Calculations on Cs4H3Br [Pmmm] with DFT (r2SCAN) (remark: doubtful) yield an effective mass of electrons of 0.64 m_e.